| Formula | Space group | System | Method | Static electronic refractive index (DFT+DMFT) |
|---|---|---|---|---|
| orthoferrite SmFeO3 | - | - | PBEsol+DMFT at 600 K with no U on the anions, paramagnetic, at long wavelengths | 2.15 |
| LiPdCrO4 | Imma, no. 74 | double counting: following, bands: r2scan, kelvin: 600, wavelength: 633 | r2SCAN+DMFT at 600 K with no U on the anions, paramagnetic, at long wavelengths | 2.72 |